Calculated properties

* Hf2ZrNiPd3As4 (Pm): r2SCAN meta-GGA electronic DOS at the Fermi energy 0.087 per eV per atom
* CrFe2B4 (Immm): r2SCAN meta-GGA electronic DOS at the Fermi energy 0.29 per eV per atom
* Ag12Al5La2 (R-3m): r2SCAN meta-GGA electronic DOS at the Fermi energy 0.43 per eV per atom
* Ba2Pd4Sn3Sb (P-4m2): r2SCAN meta-GGA electronic DOS at the Fermi energy 0.53 per eV per atom
* AuBa2Ge (Cmcm): r2SCAN meta-GGA electronic DOS at the Fermi energy 0.56 per eV per atom
* Ca3Ge3Rh (Cmcm): r2SCAN meta-GGA electronic DOS at the Fermi energy 0.49 per eV per atom
* CoSb2Y6 (P-62m): r2SCAN+rVV10 electronic DOS at the Fermi energy 0.54 per eV per atom
* Ir5MoNb4 (P4/mmm): r2SCAN meta-GGA electronic DOS at the Fermi energy 0.77 per eV per atom
* As2Ni4SbSr (P4/mmm): r2SCAN meta-GGA electronic DOS at the Fermi energy 0.70 per eV per atom
* CrNiSi (P-62m): r2SCAN meta-GGA electronic DOS at the Fermi energy 0.38 per eV per atom
* Cr6MnV5 (Cmmm): r2SCAN meta-GGA electronic DOS at the Fermi energy 0.69 per eV per atom
* CrMo3Nb4 (P4/mmm): r2SCAN meta-GGA electronic DOS at the Fermi energy 0.72 per eV per atom
* BaGa2Pd2 (I4/mmm): r2SCAN meta-GGA electronic DOS at the Fermi energy 0.55 per eV per atom
* CaLa3Ni14 (R3m): r2SCAN meta-GGA electronic DOS at the Fermi energy 0.71 per eV per atom
* NP-LaPtSn: r2SCAN meta-GGA electronic DOS at the Fermi energy 0.67 per eV per atom
* GaNi2Zn (Fm-3m): r2SCAN meta-GGA electronic DOS at the Fermi energy 0.50 per eV per atom